crystal; symmetry; case; theory; result
Nb5C4N; R-3m; Se_N, sublattice concentration 1/4; r²SCAN; "cell parameter a 3.184 Å; c lattice constant 39.48 Å; avg. dopant–NN distance (6 neighbors) 2.553 Å; change in cell volume per atom 3.458 %"
CaYIr4; F-43m; -; r²SCAN; cell parameter a 7.532 Å